Simulation summary

LiSr<sub>2</sub>MgSn<sub>2</sub> in P2<sub>1</sub>/c by r2SCAN meta-GGA -> bulk modulus 35 GPa
LaNbGe<sub>3</sub> in P6<sub>3</sub>/mmc, (20-21) surface by r2SCAN+rVV10 -> surface energy 1.4 J/m²
KPaO<sub>3</sub> in Pm-3m, neutral O vacancy defect (Vac<sub>O</sub>), O-rich by r2SCAN meta-GGA -> defect formation energy 6.5 eV
ScNbC2 in R-3m by r2SCAN+rVV10 -> bulk modulus 238 GPa